DFT results

At the PBE level, a neutral Al vacancy (site 1 of 4) in Al4P3As (space group R3m) (32-atom cell) shows a mean outward relaxation of the nearest neighbours around the defect of 0.010 Å and a largest host-atom relaxation distance of 0.334 Å.
At the PBE level, a neutral Te vacancy (V_Te) (next to 2 Mg and 2 Zn) in ordered Mg0.25Cd0.25Zn0.5Te (space group P-4m2, no. 115) (32 atoms/cell) shows a mean outward relaxation of the nearest neighbours around the defect of -0.229 Å and a largest host-atom relaxation distance of 1.191 Å.
According to PBE+D3(BJ), a neutral S-on-Se antisite (site 3 of 6) in W3MoS2Se6 (space group P3m1) (36-atom cell) has a mean outward relaxation of the nearest neighbours around the defect of -0.033 Å and a largest host-atom relaxation distance of 0.034 Å.
At the r2SCAN level, a neutral Cd vacancy (V_Cd) (next to 4 S) in Cd5HgS5Se (space group P31m, no. 157) (36 atoms/cell) shows a mean outward relaxation of the nearest neighbours around the defect of -0.060 Å and a largest host-atom relaxation distance of 0.113 Å.